SrPtCuAs2 (P4/nmm), neutral Cu interstitial, 30-atom cell, from the pure elements | HSE06 (remark: doubtful: it includes the strain energy of another functional's geometry) | ΔEf: 1.6 eV
TiNbGaC (P-6m2), neutral Vac_Ga center (next to 6 Ga and 6 Ti), relative to the pure elements, supercell of 32 atoms | PBEsol | ΔEf: 2.9 eV